- MnPd$_{2}$Zn (I4/mmm), (112) surface: r²SCAN adsorption energy of intact H$_{2}$S (r²SCAN) -0.49 eV
- CaBi$_{2}$O$_{6}$ (P321): r²SCAN shear modulus 45 GPa, elastic modulus (E) 119 GPa
- Na$_{2}$NiGa$_{6}$Al$_{20}$O$_{41}$ (C2/m): HSE calculated minimum vertical gap between the valence and conduction bands 2.79 eV
- Sc$_{2}$Zr$_{4}$GeSe$_{12}$ (C2/m): r²SCAN net spin moment 0.00 μB per atom
- IrSbS (Pmn2$_{1}$): r2SCAN+rVV10 compression modulus 149 GPa
- Ca9As2Se6 (P-31m): r²SCAN shear modulus 28 GPa, elastic modulus (E) 69 GPa
- Fe$_{3}$Rh$_{2}$Al (P4/mmm): r²SCAN atomic volume 12.8 Å³/atom
- Pa$_{2}$SnO$_{6}$ (C2/c): r²SCAN formation enthalpy -3.25 eV atom⁻¹